Computed values

We ran r²SCAN on tetragonal Ge2ScTaTe2 in No. 99 (remark: doubtful: it includes the strain energy of another functional's geometry) and found that its E_f is -0.54 eV/atom.
We ran rev-vdW-DF2 on trigonal Pt3S5Se in No. 156 (+1.5% biaxial strain in the (0001) plane) and found that its strain energy is 5.196 meV atom⁻¹ and its average of the two in-plane principal stresses (tension taken as positive) is 2.979 GPa.